Simulation summary

In$_2$LaRbCl$_6$ [R3], +0.8% (10$\bar{1}$0) biaxial strain by DFT-r2SCAN → minimum optical phonon frequency ω$_{min}$ at the Γ point (imaginary modes negative) 34.53 cm-1, orientationally averaged electronic relative permittivity ε$_r$,∞ 3.065, long-wavelength index of refraction (isotropic average) 1.751
trigonal BiGaWO6 [P312] by DFT-r2SCAN (remark: doubtful: two programs disagree under PBEsol) → minimum optical phonon frequency ω$_{min}$ at the Γ point (imaginary modes negative) -84.20 cm-1
AlIn$_2$SbAs$_2$ [P3m1] by PET-MAD-S 1.6 (machine-learned potential) → minimum optical phonon frequency ω$_{min}$ at the Γ point (imaginary modes negative) 37.63 cm-1, Tr(κ$_L$)/3 at 300 K 11.31 W/m·K, in-plane (⊥ c) lattice thermal conductivity at 300 K 12.84 W/m·K, κ$_L$ along the c axis at 300 K 8.258 W/m·K, isotopically pure lattice thermal conductivity κ$_{pure}$ at 300 K, averaged over x, y and z 11.34 W/m·K
Zn$_2$Hg$_4$S$_3$Se$_3$ [P3m1] by PET-OMAD-S (machine-learned potential) → minimum optical phonon frequency ω$_{min}$ at the Γ point (imaginary modes negative) 16.84 cm-1